Calculated properties

crystal; symmetry; method; volume per atom [A^3/atom]
Ba2TeH2; I4/mmm; PET-OMAD-S (machine-learned potential); 25.7
Sn2SiGe5C2; Cm; DFT (r2SCAN); 19.6
Pt3NiO8; R-3m; r²SCAN+rVV10; 11.3
Ru3Ge; P6_3/mmc; DFT (r2SCAN); 13.7